1. Na₃TbCl₆ (space group P2₁/c, No. 14), element: Na, temperature: 600, vacancies: 2: PET-OMat corrected by r²SCAN+rVV10, by classical dynamics log10 of the Na tracer diffusion coefficient (or its upper bound) at 600 K with 2% Na vacancies, from MD with a DFT-corrected potential -6.75 cm²/s, log₁₀ of the 600 K Na ionic conductivity σ (Na vacancy fraction 2%, may be an upper limit) -1.97 log₁₀ of S/cm